Simulation summary

1. K2TaNbO6 (space group I4mm), Hf substituting for Nb, 1 in 4: hybrid DFT (HSE06) theoretical widest gap near the Fermi level 2.787 eV, theoretical gap between filled and empty levels 0.000 eV; vs measured: undoped KTa0.5Nb0.5O3 (alloy): band gap = 3.6 eV
2. Zn2In2O5 (space group R3m): HSEsol+SOC theoretical smallest direct gap 2.357 eV
3. Ga5N2As2Sb (space group R3m, rhombohedral), (11-20) surface, 7.4 Å film: hybrid DFT (HSE06) (remark: doubtful: it includes the strain energy of another functional's geometry) surface energy -0.2 J/m2
4. MgZn3SeTe3 (space group Cm): PET-OMAD-S (machine-learned potential) volume 28 Å³/atom
5. gamma-MoC (space group P-6m2), B substituting for C, 1 in 18: r2SCAN+SOC substitution energy 0.7 eV
6. Lu2ScAlO6 (space group C2/m, monoclinic), neutral lutetium-on-aluminum antisite defect (Lu_Al), 40-atom cell: DFT (PBEsol) theoretical widest gap near the Fermi level 3.426 eV, theoretical gap between filled and empty levels 3.426 eV
7. In5NP2Sb2 (space group Cm, monoclinic): DFT (PBEsol) lattice constant a 7.250 Å, lattice constant b 4.194 Å, lattice constant c 17.68 Å, density 5.572 g/cm³, mean distance to the nearest neighbour 2.504 Å, mean distance from P to its 4 nearest neighbours 2.556 Å
8. ZrNiInSe3 (space group Cmcm), Mn substituting for Ni, 1 in 6: r2SCAN+rVV10 (remark: doubtful: it includes the strain energy of another functional's geometry) substitution energy -0.9 eV